DFT results

* beta-WB (space group Cmcm), +1.2% uniaxial strain along [010]: PBEsol density of states N(E) averaged over approximately E_F ± 0.2 eV 0.404 states/eV per atom, mean carrier speed at the Fermi energy 6.671 10⁵ m/s, strain energy 1.538 meV atom⁻¹, uniaxial normal stress (compression negative) 4.029 GPa
* AgCu2Ga (space group P-6m2, No. 187): r2SCAN density of states N(E) averaged over approximately E_F ± 0.2 eV 0.208 states/eV per atom, mean carrier speed at the Fermi energy 10.29 10⁵ m/s, G_VRH 44.07 GPa, VRH-averaged elastic modulus E 117.9 GPa, elastic modulus C11 179.5 GPa, elastic modulus C12 94.53 GPa
* C15 TaV2 (space group Fd-3m): vdW-DF2 density of states N(E) averaged over approximately E_F ± 0.2 eV 1.490 states/eV per atom
* NbAl3 (space group P4/mmm): PBEsol density of states N(E) averaged over approximately E_F ± 0.2 eV 0.437 states/eV per atom, mean carrier speed at the Fermi energy 5.861 10⁵ m/s, ħω_p (directional average) 5.867 eV, in-plane Drude plasma frequency 6.216 eV, c-axis Drude plasma frequency 5.099 eV, (ρλ)_avg over directions 10.29 10⁻¹⁶ Ω m²
* Zr2CSb (space group R-3m, No. 166): MS1 density of states N(E) averaged over approximately E_F ± 0.2 eV 0.548 states/eV per atom, mean carrier speed at the Fermi energy 5.377 10⁵ m/s
* Ir3Ga2Al (space group P4/mmm): r2SCAN density of states N(E) averaged over approximately E_F ± 0.2 eV 0.340 states/eV per atom, G_VRH 75.38 GPa, VRH-averaged elastic modulus E 205.2 GPa, elastic modulus C11 328.9 GPa, elastic modulus C12 201.8 GPa, elastic modulus C13 209.8 GPa
* CuNb2Sb3 (space group P-4m2, No. 115): r²SCAN+SOC density of states N(E) averaged over approximately E_F ± 0.2 eV 0.541 states/eV per atom
* AuFe2Zn (space group P4/mmm, No. 123): HSE06 density of states N(E) averaged over approximately E_F ± 0.2 eV 0.320 states/eV per atom, spin polarization P close to the Fermi level -28.40 %, G_VRH 55.94 GPa, VRH-averaged elastic modulus E 146.2 GPa, elastic modulus C11 177.8 GPa, elastic modulus C12 135.0 GPa
* MoIr2Si2 (space group P-3m1, No. 164): r²SCAN+rVV10 density of states N(E) averaged over approximately E_F ± 0.2 eV 0.663 states/eV per atom
* ScMo5 (space group C2/m, No. 12), +0.75% biaxial strain in the (001) plane: HSEsol density of states N(E) averaged over approximately E_F ± 0.2 eV 0.541 states/eV per atom, strain energy 2.528 meV atom⁻¹, average of the two in-plane principal stresses (tension taken as positive) 3.236 GPa
* CaAu4ZnIn (space group I-4m2): HISS density of states N(E) averaged over approximately E_F ± 0.2 eV 0.315 states/eV per atom
* TaNbMo6 (space group P4/mmm): MS0 density of states N(E) averaged over approximately E_F ± 0.2 eV 0.478 states/eV per atom